Computed values

According to HSE06 hybrid DFT, Al on Hf's site in a stack of monoclinic HfO2(010) between TiN(001) electrodes with 7.5 more O per nm² (in m-HfO2, 5.8 Å from the outermost atomic plane of the electrode at interface 1, coordinated by 7 O, 9.4×10¹³ cm⁻²) (remark: one site in one model; far spins add noise; a hybrid's energy for a metal is a doubtful reference; not checked against measurements) has a formation energy at the electrode's Fermi level (against fcc Al and hcp Hf) of 1.97 eV.
According to PBEsol on HSE06 geometries, sulfur incorporated on the nitrogen sublattice neighboring a gallium vacancy defect in wurtzite gallium nitride (charge -1, spin 1/2, about C1 symmetry, nucleus: Ga with 4 N at 1.93 to 1.95 Å, 1.93 Å from the atom with the most spin) has a quadrupole coupling eQVzz/h of ⁶⁹Ga of 10.6 MHz and a net spin on the atom (in its Voronoi cell) of -0.002 electrons.
At the rev-vdW-DF2 level, solid Nb(hmds)(CH2tBu)2(C3H9NSi) (CH2tBu has SMILES CC(C)(C)[CH2-], C3H9NSi has SMILES C[Si](C)(C)[N-2]) (hypothetical molecular crystal built by substitution into the Ta analogue's structure, P-1, 4 f.u. per primitive cell) shows a density of 1.172 g/cm³.
At the harmonic transition-state theory on rev-vdW-DF2 level, the HF(a) → F(a) + H(a) dissociation step on the Ir(100) facet (remark: this method missed its lab check on barriers) shows a log10 of the forward rate constant in s⁻¹ (200 °C) of 7.2, a log10 of the forward rate constant in s⁻¹ (300 °C) of 7.7, a log10 of the forward rate constant in s⁻¹ (400 °C) of 8.1, a log10 of the backward rate constant in s⁻¹ (300 °C, per site at unit coverages) of 5.9 and a log10 of the reaction probability per collision from the gas (300 °C) of -3.5.
At the DFT (PBEsol) level, the band of the rock of CH3 bonded to O (6 modes per cell) at the reacting site after the step O-H* + Si(nPr)(OMe)3 → O-Si(OMe)3* + C3H8 on amorphous SiO2 with 4.1 OH/nm² (1.5 nm² surface cell) (remark: not checked against measurements; one small patch, and a learned potential made the glass; the product may have lower forms) shows an infrared intensity (per cell, field normal to the surface) of 44 km/mol.
At the LAK on r²SCAN geometries level, an In atom (neighbours O at 2.08, 2.09, 2.10, 2.20 and 2.27 Å; nearest metal Zn at 3.04 Å; 4.8 Å from the defect) at an O vacancy holding one H (charge 0; as H on metal; the missing O was bonded to 2 In and 1 Ga; nearest metals Ga at 1.8 Å, In at 2.3 Å, Zn at 2.9 Å, In at 3.0 Å and Ga at 3.1 Å) in InGaZnO4 (amorphous, low density, 4.75 g/cm³) (remark: a learned potential made the glass; this form is never the stable one in HSE06) shows a net s spin on the atom (in its PAW sphere) of 0.006 electrons, a net p spin on the atom (in its PAW sphere) of 0.003 electrons and a net d spin on the atom (in its PAW sphere) of 0.000 electrons.
At the r2SCAN meta-GGA level, an In atom (bonded to 6 O; 2.97 Å from the defect) at interstitial H (charge -1; as H on metal; nearest metals In at 1.8 Å, In at 1.9 Å, In at 2.7 Å, In at 3.0 Å and Zn at 3.2 Å) in amorphous indium gallium zinc oxide with an atomic ratio of In:Ga:Zn = 3:2:1 (remark: not checked against measurements; a learned potential made the glass; usually not the lowest form at this charge; without the cell's charged background, about 0.2 eV higher per unit of positive charge; with the core hole its sign may differ) shows an initial-state In 1s binding-energy shift (relative to its element's mean in the defect-free film) of -0.30 eV and an initial-state In 1s binding-energy shift (relative to the same atom without the defect) of -0.09 eV.
According to HISS, an O vacancy with added 2 H near the interface of amorphous HfO2 on amorphous Al2O3 (0.1 Å into the amorphous Al2O3 from interface 1) (remark: one site in one model; a metastable level in HSE06; the passivant doesn't stay bonded at the defect; a nearby site is lower; a lower state of another sort isn't counted; the same calculation in HSE06 missed its lab check) has a transition level above valence band of amorphous HfO2 (+3/+2) of 1.16 eV.
At the r2SCAN meta-GGA level, an In atom (bonded to 5 O; 2.85 Å from the defect) at interstitial H (charge -1; as H on metal; nearest metals In at 2.0 Å, In at 2.1 Å, In at 2.8 Å, In at 3.0 Å and Zn at 3.0 Å) in amorphous In-Zn oxide (In:Zn = 2:1) (remark: not checked against measurements; a learned potential made the glass; usually not the lowest form at this charge; includes a lasting rearrangement of the glass; without the cell's charged background, about 0.2 eV higher per unit of positive charge; with the core hole its sign may differ) shows an initial-state In 1s binding-energy shift (relative to its element's mean in the defect-free film) of 0.14 eV and an initial-state In 1s binding-energy shift (relative to the same atom without the defect) of 0.04 eV.
According to LAK ΔSCF on r²SCAN geometries, a Zn atom (with a share of the trapped electrons; neighbours O at 1.97, 1.98 and 2.16 Å; nearest metal Zn at 2.48 Å; 1.66 Å from the defect) at an O vacancy holding one H (charge -1; as H on metal; the missing O was bonded to 4 Zn; nearest metals Zn at 1.6 Å, Zn at 1.7 Å, Zn at 1.7 Å, Zn at 2.2 Å and Zn at 3.5 Å) in amorphous Ga-Zn oxide (Ga:Zn = 1:5) (remark: not checked against measurements; a learned potential made the glass; metals trap two of the electrons, and in HSE06 such forms are almost never as stable as charge +1; without the cell's charged background, about 0.2 eV higher per unit of positive charge) has a core-level Zn 2p binding-energy shift (relative to its element's mean in the defect-free film) of -0.08 eV.
According to LAK on r²SCAN geometries, an O atom (bonded to 3 Ga; 3.48 Å from the defect) at an O vacancy with two H 3.4 and 5.8 Å away (charge +2; as one H on metal and a hydroxyl; the missing O was bonded to 2 Ga and 1 Zn; the metals nearest to the vacant site are Ga at 1.7 Å, Ga at 2.0 Å, Zn at 2.2 Å, Ga at 3.3 Å and Zn at 3.4 Å) in a-Ga-Zn-O (cation ratio Ga:Zn = 2:1) (remark: such values missed their lab check; a learned potential made the glass; includes a lasting rearrangement of the glass) has a quadrupole coupling C_Q of ¹⁷O of 4.70 MHz.
At the r²SCAN ΔSCF on HSE06 geometries level, a Si atom (bonded to 1 H at 1.48 Å, 2 Si at 2.35 Å and 1 Ge at 2.39 Å; bonded to the added H; 1.5 Å into the Si0.75Ge0.25 from the Si0.75Ge0.25/SiO2 interface at the channel's upper face) at a Si vacancy with added 2 H (charge 0; 2.5 Å into the Si0.75Ge0.25 from the Si0.75Ge0.25/SiO2 interface at the channel's upper face) in a stack of Si0.75Ge0.25(001) channel strained to Si with HfO2/SiO2 as gate dielectric (remark: atoms' shifts narrowly missed their lab check; one small model of the interface; the alloy is an ordered stand-in; the frozen core made Si's shifts 12% too large in test molecules) shows a core-level Si 2p binding-energy shift (relative to the mean line inside the Si0.75Ge0.25 without the defect) of -0.20 eV.
According to HISS, S on O's site near the interface of amorphous HfO2 on monolayer WS2 (1.3 Å into the amorphous HfO2 from interface 1, at a site bonded to 3 Hf) (remark: one site in one model; includes a wider rearrangement of the stack; the same calculation in HSE06 missed its lab check) has an effective correlation energy U (charge +1) of -0.94 eV.
According to HSE06//r²SCAN+rVV10, a rearranged form of bare monoclinic ZrO2(001), after replacing 2.8 O per nm² by 2 Br each (1.07 nm² cell) (remark: a rebuilt layer, which a real surface needn't reach) has a shift of the vacuum level from the unmodified surface (against the potential deep in the slab) of 0.24 eV.
At the RPBE on rescaled r²SCAN geometries level, interstitial Br in TaC [Fm-3m] (most stable site, Br takes a site of C and pushes that atom out, Br next to 6 C and 6 Ta, host C displaced off the lattice sites, Br taken from Br2 gas) (remark: not checked against measurements; the small cell strains the interstitial, raising its energy) shows a solution energy (without zero-point energy) of 10.65 eV and a solution energy (with zero-point energy from r2SCAN) of 10.69 eV.
At the PBEsol on rescaled r²SCAN geometries level, Ar bound to the N vacancy in molybdenum mononitride [Pnma] (Ar neighbors: 6 Mo + 8 N, incl. vacancy formation energy, μ(Ar) from Ar(g), μ(N) from elemental N) (remark: not checked against measurements; the defect's cell may have distorted, which slightly raises its energy) shows a solution energy (without zero-point energy) of 10.90 eV and a solution energy (with zero-point energy from r2SCAN) of 10.96 eV.